Simulation summary

Task: estimate the r²SCAN+SOC result for a (010)-oriented surface of TaRh6Pt5 [Cmmm] (t_film = 5.8 Å).
Answer: near-Fermi-level density of states (DOS, window half-width ≈ 0.2 eV) 1.268 states/eV per atom